Calculated properties

We ran r2SCAN+rVV10 on monoclinic Mg3Te2Se (#9) and found that its isochoric specific heat at 298 K is 0.342 J/(g K).

When ilmenite-type NiMnO3 is calculated with r2SCAN+U, the isochoric specific heat at 298 K is 0.552 J/(g K).

We ran r2SCAN on monoclinic TbMoO4F (#14) and found that its isochoric specific heat at 298 K is 0.396 J/(g K).

We ran r2SCAN on tetragonal ZnBeO2 (#122) and found that its isochoric specific heat at 298 K is 0.617 J/(g K).

We ran r2SCAN+rVV10 on triclinic C2H8ONI (#2) and found that its isochoric specific heat at 298 K is 0.630 J/(g K).

We ran r2SCAN on CsClO4 (Pnma) and found that its isochoric specific heat at 298 K is 0.443 J/(g K).

We ran r2SCAN on monoclinic strontium tantalum oxynitride (#9) and found that its isochoric specific heat at 298 K is 0.316 J/(g K).

When orthorhombic La3YV4O16 (#21) is calculated with r2SCAN, the isochoric specific heat at 298 K is 0.466 J/(g K).